Simulation summary

Crystal & Space group & Theory & Density of states within about 0.2 eV of the Fermi level [states/eV per atom] & Largest spin moment on one atom [μB] & Largest orbital moment on one atom, in size [μB] \\
\hline
tetragonal MnIrCaSi$_2$ & No. 119 & PBEsol+SOC & 0.404 & 2.511 & 0.078 \\